Computed values

| Crystal | Case | Method | Fe 4s share of the extra electron's orbital in the relaxed anion [%] | Fe 3d share of the extra electron's orbital in the relaxed anion [%] | Share of the extra electron's orbital in the relaxed anion that lies outside the free atoms' occupied shells [%] | Root-mean-square radius of the extra electron's orbital in the relaxed anion [Å] |
|---|---|---|---|---|---|---|
| gaseous FeBr | name: iron monobromide | ωB97M-V//ωB97X-D3(BJ) | 68 | 25 | 4 | 1.9 |